{"compound": "Ca₄PBr₅(0 1 0) surface", "space_group": "C2/m", "system": "thickness t = 8.3 Å", "method": "LDA", "IP [eV]": 4.6}
{"compound": "CuVO₃(0 1 0) surface", "space_group": "Cm", "system": "thickness t = 11.0 Å", "method": "PBEsol", "IP [eV]": 4.7}
{"compound": "ordered PtSe₁.₅Te₀.₅", "space_group": "P2/m", "system": "2D sheet, layer number N = 1", "method": "HSE06", "remark": "doubtful: this k-mesh is coarse for a metal", "IP [eV]": 5.6}
{"compound": "trigonal Li₂ZrF₆(10-11) surface", "system": "thickness t = 6.3 Å", "method": "r2SCAN", "IP [eV]": 10.3}
{"compound": "BaCaPb(1 0 1) surface", "space_group": "P4/nmm", "system": "thickness t = 8.9 Å", "method": "rev-vdW-DF2", "IP [eV]": 3.6}
{"compound": "BaTlSb", "space_group": "P63mc", "system": "(11-20) surface, 9.7 Å film", "method": "PBEsol+D3", "IP [eV]": 3.5}
{"compound": "Pb₇S₃Se₄(1 1 0) surface", "space_group": "C2/m", "system": "thickness t = 8.3 Å", "method": "r2SCAN", "IP [eV]": 4.9}
{"compound": "Ca3STe2", "space_group": "P63/mmc", "system": "(10-10) surface, 7.3 Å film", "method": "PBEsol+D3(BJ)", "remark": "doubtful: the cells may differ in a second way, such as a distortion that only some of them made, so their differences needn't come from the stated change", "IP [eV]": 3.7}
{"compound": "BaSrW2O8", "space_group": "I-4m2", "system": "(100) surface, 7.8 Å film", "method": "r2SCAN", "IP [eV]": 7.5}
{"compound": "Cd₃SnSe₄(1 0 0) surface", "space_group": "I-42m", "system": "thickness t = 6.2 Å", "method": "r2SCAN", "IP [eV]": 6.0}
{"compound": "Cd₄HgS₃Se₂(1 0 0) surface", "space_group": "Imm2", "system": "thickness t = 8.4 Å", "method": "PBEsol", "IP [eV]": 5.8}
{"compound": "ScTaS₄", "space_group": "P2/m", "system": "2D sheet, layer number N = 1", "method": "vdW-DF", "IP [eV]": 6.2}
{"compound": "KLiCrO₄(1 0 0) surface", "space_group": "I-4", "system": "thickness t = 8.3 Å", "method": "r2SCAN", "IP [eV]": 7.1}
{"compound": "ordered MgS₀.₈Se₀.₂(1 0 0) surface", "space_group": "I4/mmm", "system": "thickness t = 3.7 Å", "method": "r2SCAN", "IP [eV]": 5.3}
{"compound": "In₃GaSe₃S", "space_group": "Pmc2₁", "system": "2D sheet, 2 layers thick", "method": "HISS", "remark": "doubtful", "IP [eV]": 6.6}
{"compound": "Ba3SiO", "space_group": "Pnma", "system": "(001) surface, 3.7 Å film", "method": "PBEsol", "IP [eV]": 2.2}
{"compound": "In₅N₂P₃(0 1 0) surface", "space_group": "Cm", "system": "thickness t = 3.9 Å", "method": "r2SCAN", "IP [eV]": 5.6}
{"compound": "pyrite-type SnN₂(0 0 1) surface", "system": "thickness t = 5.1 Å", "method": "PBEsol", "IP [eV]": 4.2}
{"compound": "PbTi₂O₅(1 0 0) surface", "space_group": "Pmmn", "system": "thickness t = 3.7 Å", "method": "HSE06", "IP [eV]": 7.4}
{"compound": "AgNCO", "space_group": "P2₁/m", "system": "2D sheet, 2 layers thick", "method": "vdW-DF-C09", "IP [eV]": 7.3}
{"compound": "Ag2SnS2Se", "space_group": "Cmc21", "system": "(100) surface, 12.2 Å film", "method": "vdW-DF3-opt1", "IP [eV]": 5.5}
{"compound": "CsCdTlCl6", "space_group": "P312", "system": "(11-20) surface, 6.8 Å film", "method": "r2SCAN+D3(BJ)-ATM", "IP [eV]": 7.6}
{"compound": "CaPbO3", "space_group": "Pnma", "system": "(100) surface, 11.8 Å film", "method": "r2SCAN+rVV10", "IP [eV]": 6.5}
{"compound": "Sb3AsS6", "space_group": "Pmc21", "system": "sheet, 2 layers", "method": "rVV10", "remark": "doubtful", "IP [eV]": 5.7}